Computed values

Q: What does r2SCAN+U give for CrTaO4 (I41md, no. 109)?
A: The magnetization M is 0.00 μB/atom.